According to r2SCAN+rVV10 on r2SCAN geometries, one impact of a neutral 25 eV Ar atom on β-Si₃N₄(0001) carrying 6.0 Si–H/nm² and 6.0 NH/nm² (incident along the normal, on a line that passes 0.10 Å from H 0.6 Å above the top and 0.53 Å from N 0.2 Å below the top, slab at 0 K, at the moment of the greatest force on the projectile) (remark: not checked against measurements; one trajectory, not a mean) has a potential energy V (zero for the slab at rest with the projectile far away) of 10.33 eV.
At the r2SCAN ΔSCF on r2SCAN+rVV10 geometries level, a surface O atom (bonded to H and 2 La, and to Zr of the adsorbate; level with the adsorbate-free surface's top heavy atom) beside the adsorbed product of the step O-H* + O-Zr(NEtMe)3* → (O)2Zr(NEtMe)2* + HNEtMe (earlier: Zr(NEtMe)4 binds at O-H and loses NEtMe as HNEtMe) on hydroxylated h-La₂O₃(0001) with 10.0 OH nm⁻² (coverage 0.83 per nm²) (remark: its lab check passed, but had no case like this; one of several forms of this termination; the surface is metastable, as it has a lower form; the substrate's O line converged slowly; the product may have lower forms) shows an O 1s CLS in the initial-state approximation, relative to the substrate peak of 1.42 eV.
At the r2SCAN+rVV10 on rev-vdW-DF2 geometries level, an ordered monolayer of the carboxylic acid C19H38O2 (R-COOH → RCOO* + H*, R = octadecyl, H* on a surface anion) on bare rutile SnO₂(110) (4.66 molecules per nm², 2 per cell) (remark: not checked against measurements; sensitive to the slab's thickness; not every molecule is bonded to the surface; protons moved, so the layer isn't quite the equation's product) shows a reaction energy per molecule relative to the uncoated surface and gas-phase molecules (negative = favorable) of -3.56 eV.
At the r2SCAN+rVV10 level, a short-circuited Pt(111)/Hf₀.₅Zr₀.₅O₂(111)/Pt(111) capacitor with the film in the ferroelectric Pca2_1 phase (6 cation planes thick, ordered alloy, fcc Pt strained to fit the film, abrupt single-domain model, polarization counted from cubic fluorite, with Nb in place of all the outermost cations and 1/2 O added for each outermost cation at its top interface, polarized toward the top interface) (remark: not checked against measurements; an electrode reconstructed; rough, as the potential in the film isn't linear; the film became distorted at an interface) shows an electric displacement field (D) at the film midplane of 29.0 μC/cm2.
According to PBEsol ΔSCF on r2SCAN+rVV10 geometries, a C atom (bonded to O and 2 C, and to Ru of the surface; C-O 1.30 Å, C-C 1.46 to 1.49 Å, C-surface Ru 2.48 Å) of intact adsorbed Ru(acac)3 on clean Ru(0001) surface (coverage 0.63 per nm²) (remark: not checked against measurements; partly dissociated, with a bond stretched by over 18%) has a XPS chemical shift of C 1s vs. C bonded to 4 H in CH₄(g) (adsorbate-free surface work function added) of 0.39 eV.
At the ωB97M-V/SMD//B3LYP-D4 level, the first transition state in the aqueous cleavage of the Si-O bond of SiH2(SiH3)-OH (a cluster model of silicon) by acid hydrolysis with H3O⁺ (3 further explicit waters, etchant at 1 mol/L, associative path; at this point: Si-O forms and H transfer) shows a WBI of the Si–O bond to the leaving group of 0.60, a net atomic charge of the silicon centre from intrinsic atomic orbitals of 0.81 e, an IAO charge q(O) of the leaving atom of -0.79 e and a forming-bond Si–O Wiberg index of 0.11.
According to RPBE//rev-vdW-DF2, the reaction AlH(CH3)2* → Al(CH3)2* + H* on Al/Sc-terminated Al3Sc(111) precovered with 5.2 I per nm² (1.16 nm² cell) (remark: any barrier to entering the layer is left out) has an apparent activation barrier, referenced to the gas-phase reactant of -0.07 eV.
According to HSE06, Mg on Si's site next to interstitial F in 4H-SiC (space group P63mc) (4H polytype, charge 0, spin 1/2, on the quasi-cubic site of Si, about Cs symmetry, nucleus: C with 3 Si at 1.85 to 1.86 Å and 1 Mg at 2.19 Å, with the most spin) has an isotropic ¹³C hyperfine coupling constant of 58.5 MHz, an anisotropic ¹³C HFC A_aniso (A∥ = A_iso + 2A_aniso) of 57.9 MHz, a Voronoi spin population of the atom of 0.610 electrons, a s-projected spin magnetization within the atom's PAW sphere of 0.019 electrons and a spin-up minus spin-down p occupation in the atom's PAW sphere of 0.327 electrons.
At the rev-vdW-DF2 level, the reaction Mo(PhMe)2(g) + 20 CH3CH(CH3)OH(g) → Mo(s) + 20 CH3C(CH3)O(g) + 14 CH4(g) (remark: this method missed its lab check, putting depositions too far uphill) shows an E_elec(products) − E_elec(reactants) of -0.44 eV, a reaction free energy at 200 °C with each gas at 1 bar of -13.21 eV, a reaction free energy at 300 °C with each gas at 1 bar of -15.46 eV and a reaction free energy at 400 °C with each gas at 1 bar of -17.71 eV.
At the r2SCAN+rVV10 level, the ligand transfer F* + Ga(NMe2)3 → NMe2* + GaF(NMe2)2, which hands NMe2 to a top Al atom (originally bonded to 2 O and 2 F) on a-Al₂O₃ with 7.2 F/nm² (1.11 nm² cell) (remark: this method missed its lab check on barriers; a higher saddle may lie on the way; one patch of a glass that a learned potential made; the surface is metastable, as it has a lower form) shows an E(TS) − E(adsorbed state) of 1.09 eV, a relative energy of the transition state, with the separated reactants as zero of -1.08 eV, a backward barrier from the adsorbed product state of 0.17 eV and a max_(i<j) (Ej − Ei) along the reaction path, including desorption of 2.44 eV.
According to r2SCAN, the C(O)-Sn(Si) associate in alpha-quartz silicon(IV) oxide (in its lowest form at each charge) (remark: the supercell may bias an open shell's anisotropy; not checked against measurements) has a lowest of the three principal elastic dipole components, charge -1, Fermi level pinned to the VBM (positive = lattice dilation) of 1.9 eV, a P2 (principal elastic dipole components ordered P1 ≤ P2 ≤ P3, positive = expansive), q = -1, EF = E_VBM of 4.5 eV and an elastic dipole tensor, max. principal value (q = -1, EF at VBM, > 0 for expansion) of 11.2 eV.
At the ωB97M-V/SMD//B3LYP-D4 with no outer waters level, Zr(C₅H₇O₂)(OH)₃(H₂O) + C₅H₈O₂ = Zr(C₅H₇O₂)₂(OH)₂ + 2 H₂O (aqueous) (ligand, in any protonation state: acetylacetonate) (remark: not checked against measurements, and ωB97M-V/SMD's mean absolute error on binding constants is 9.3 log units) shows a log K at 25 °C of 5.1 and a ΔrG° at 25 °C of -29.0 kJ mol⁻¹.
At the r2SCAN level, the In(Al)-V(Al) associate in zinc-blende aluminium arsenide (space group F4̄3m) (in the lowest form on its migration path) (remark: a rival form or path lies close; not checked against measurements) shows a ΔV_rel (q = -3, EF = EV) of 0.6 Å3 and a relaxation volume (charge state -3, electron reservoir at the CBM) of 10.1 Å3.
At the r2SCAN-D4//ωB97X-D3(BJ) level, the reactant-complex minimum on the gas-phase potential energy surface for the oxidative addition Ru(CH₂CHCH₂)₂ + SiH₂Cl₂ → Ru(CH₂CHCH₂)₂(SiH₂Cl)Cl (singlet) (remark: not checked against measurements) shows a relative enthalpy at 298 K (vs. separated reactants) of -170.5 kJ mol⁻¹.
According to r2SCAN, Mo(Ga) in zinc-blende gallium monophosphide (space group F4̄3m) (net spin 1 μB at charge 0 and 0 μB at charge -1) (remark: such energies were too low in their lab check) has a vertical emission energy for radiative electron capture at charge state 0 of 0.62 eV, a vertical optical ionization energy, electron to the conduction band, initial charge state -1 of 0.78 eV, an Eem for hole capture at q = -1 (vertical, if radiative) of 1.06 eV and an optical ionization energy (vertical) for hole detrapping from charge 0 of 1.22 eV.
According to rev-vdW-DF2 with spin-orbit coupling, a bilayer of GaSe-type GaInTe2 (Te-Ga-In-Te from the bottom) on GaSe-type GaInTe2 (Te-In-Ga-Te from the bottom) in AbbA CbbC stacking (sites lettered from the bottom, anions in capitals) (remark: not checked against measurements) has a valence-band maximum (VBM) aligned to the vacuum above the slab (at a fraction 0.14 of the Γ→M line) of -5.044 eV, a layer-projected weight of the valence band maximum (VBM) on layer 1 from the bottom of 50 %, a layer-projected weight of the valence band maximum (VBM) on layer 2 from the bottom of 50 %, a conduction band minimum at Γ relative to the top vacuum level of -4.421 eV, a fraction of the CBM probability density in layer 1 from the bottom of 50 % and a fraction of the CBM probability density in layer 2 from the bottom of 50 %.
At the HSE06 on r2SCAN geometries level, an O atom (bonded to 1 In and 2 Ga; 3.34 Å from the defect) at an O vacancy (charge 0; the missing O was bonded to 3 Ga; nearest metals Ga at 1.6 Å, Ga at 1.7 Å, Ga at 2.3 Å, Ga at 2.9 Å and Ga at 3.1 Å) in amorphous In-Ga oxide (In:Ga = 1:2) (remark: such values missed their lab check; a learned potential made the glass) shows a ¹⁷O quadrupole coupling constant (C_Q) of 5.71 MHz.
According to r2SCAN, a Zn atom (bonded to 4 O; 3.49 Å from the defect) at an O vacancy holding one H (charge +1; as H on metal; the missing O was bonded to 1 Ga and 2 Zn; nearest metals Zn at 1.8 Å, Ga at 1.8 Å, Ga at 2.8 Å, Zn at 2.9 Å and Zn at 3.4 Å) in non-crystalline In–Ga–Zn oxide with [In]:[Ga]:[Zn] = 1:3:6 (remark: not checked against measurements; a learned potential made the glass; without the cell's charged background, about 0.2 eV higher per unit of positive charge; with the core hole its sign may differ) has a Zn 1s binding energy shift in the initial-state approximation, relative to the Zn mean in the pristine film of 0.39 eV and an initial-state Zn 1s core-level binding energy shift relative to the same atom in the defect-free structure of 0.10 eV.
According to TASK, In_Hf near the a-HfO₂/a-InGaZn₄O₇ interface (6.0 Å into the amorphous HfO2 from interface 2, at a site bonded to 6 O) (remark: one site in one model; involves a charge at which the stack's own anions bond to each other; the same calculation in HSE06 missed its lab check) has a U_eff (q = 0) of -0.61 eV.
According to r2SCAN on r2SCAN+rVV10 geometries, a surface Zn atom (bonded to 3 O, and to N of the adsorbate; 0.1 Å above the adsorbate-free surface's top heavy atom; one of 2 alike) beside the adsorbed product of the step SiH(NMe2)3 → SiH(NMe2)2* + NMe2* on wurtzite (B4) ZnO with a bare (101̄0) surface (coverage 0.75 per nm²) (remark: the product may have lower forms) has a Bader effective charge of zinc in the ground state of 1.24 e, a net Bader charge of the core-ionized zinc atom, core-hole charge included of 1.77 e and a max–min spread in initial-state Zn 2p3/2 chemical shifts among like atoms of 0.10 eV.
According to DD-PBE0 on HSE06 geometries, the Zn(Si)-Niᵢ associate in c-elemental silicon (charge -1, spin 1/2, about Cs symmetry, nucleus: Si with 1 Ni at 2.32 Å, 3 Si at 2.33 to 2.36 Å and 1 Zn at 2.52 Å, 2.32 Å from the atom with the most spin, mean of 2 alike) (remark: the isotropic part lacks core polarization) has a Fermi-contact hyperfine coupling a for silicon-29 of -32.4 MHz and an anisotropic ²⁹Si hyperfine constant b (A∥ = a + 2b) of -16.3 MHz.
According to HSE06, the Zr(In)-Oᵢ associate in bixbyite diindium trioxide (space group Ia3̄) (charge 0, spin 1/2, on the In site with 6 O at a mean 2.19 Å, about C1 symmetry, nucleus: Zr with 7 O at 2.01 to 2.23 Å, part of the defect, 2.01 Å from the atom with the most spin) (remark: this charge is never the stable one; the isotropic part is numerically unsure by about 3 MHz; the isotropic part lacks core polarization) has a ⁹¹Zr principal hyperfine coupling constant of smallest magnitude of 11.8 MHz, a zirconium-91 principal hyperfine coupling (intermediate in magnitude) of 12.2 MHz and a zirconium-91 principal hyperfine coupling (largest in magnitude) of 13.7 MHz.
At the DD-RSH-CAM level, Cu(Zn) in zinc-blende ZnS (remark: this method missed its lab check on levels) shows a 0–0 transition energy for electron capture starting from charge state 0 of 1.79 eV, a reorganization energy for electron capture by the q = 0 defect of 0.27 eV, a ⟨ħω⟩ (e⁻ capture, initial q = 0) of 31 meV, a Huang–Rhys factor S (lower bound, electron capture, q = 0) of 8.7, a classical barrier for nonradiative electron capture in the 0 charge state of 2.16 eV and a luminescence peak if a centre of charge 0 captures an electron radiatively of 1.52 eV.
According to rev-vdW-DF2 on r2SCAN+rVV10 geometries, single Nb atom on free-standing ML h-BN with an N-rich 5-7 tilt grain boundary (N-N bonds, misorientation 21.8°) (remark: not checked against measurements; the highest hop lies on one face, not in the crossing) has a ΔE‡ for passage through the sheet from the most stable site of 3.74 eV.